Computed values

At the HSEsol level, the Au₂In₂SnBi (11-20) surface (space group #160) (4.6 Å film) shows a DOS near E_F (about ±0.2 eV) of 0.337 states/eV per atom. According to r2SCAN, the SrPtCuAs₂ (100) surface (space group #129) (4.3 Å film) (remark: doubtful) has a DOS near E_F (about ±0.2 eV) of 0.350 states/eV per atom. At the HSE06 level, the (100) surface of WPtAu (space group P4/nmm) (9.7 Å film) shows a DOS near E_F (about ±0.2 eV) of 0.453 states/eV per atom. According to PBEsol, Hf₂Sb (space group #139) has a DOS near E_F (about ±0.2 eV) of 0.820 states/eV per atom and an average v_F of 3.365 10⁵ m/s.